Benchmark for Nb3Co2Si (Fd-3m)

Lattice constant a. Calculations give 11.19 Å with PBE. In the lab it is 11.196 Å (eta (unfilled Ti2Ni type)).